| Crystal | Symmetry | Method | Average DOS within approximately ±0.2 eV of the Fermi level [states/eV per atom] |
|---|---|---|---|
| Pb2GeSSe5 | P3m1 | r2SCAN meta-GGA | 0.469 |